Computed values

With DD-r²SCAN, we obtain for a pair made of a vacant Ga site and C substituting for As in ZB gallium monoarsenide (total magnetization (μB): 1 for q = -1, 2 for q = -2, metastable minimum for q = -1) (remark: may be a broken-symmetry spin state; the pair isn't bound at some charges; such values missed their lab check) an energy of the effective phonon mode at charge -1, 1D configuration coordinate for the -1/-2 transition of 10 meV, a ΔE_rel at q = -2, initial geometry q = -1 of 0.18 eV, a SHR in charge state -2, from the geometry of charge state -1 of 14, an energy of the effective phonon mode at charge -2, 1D configuration coordinate for the -1/-2 transition of 12 meV and an emission linewidth at 0 K for electron capture by the -1 charge state of 0.11 eV.